DFT results

According to harmonic transition-state theory on r2SCAN+rVV10//rev-vdW-DF2, the loss of one H atom from adsorbed (CH3)2NNH2 to the Mo(110) surface, leaving CH3N(CH2)NH2* and H*, at a bromine precoverage of 5.3 atoms per nm² (1.12 nm² of surface per periodic cell) (remark: the same calculation in rev-vdW-DF2 missed its lab check on clean surfaces' barriers; may be too fast, as any rise to the separated fragments isn't counted) has a log10 of the rate constant of the forward reaction in s⁻¹ at 200 °C of 8.6, a log10 of the rate constant of the forward reaction in s⁻¹ at 300 °C of 9.3 and a log10 of the rate constant of the forward reaction in s⁻¹ at 400 °C of 9.8. According to harmonic transition-state theory on rev-vdW-DF2, Rh(CH2CHCH2)(CO)2(a) → Rh(CH2CHCH2)(CO)(a) + CO(a) on the rhodium (100) surface (remark: this method missed its lab check on barriers; it probably has a faster way to split) has a log10 of the rate constant of the forward reaction in s⁻¹ at 200 °C of 12.2, a log10 of the rate constant of the forward reaction in s⁻¹ at 300 °C of 12.4, a log10 of the rate constant of the forward reaction in s⁻¹ at 400 °C of 12.6, a log10 of the reverse reaction rate per site in s⁻¹ at unit coverages and 300 °C of 9.3 and a log10 γ at 300 °C, γ = reaction probability per gas-surface collision of 0.0.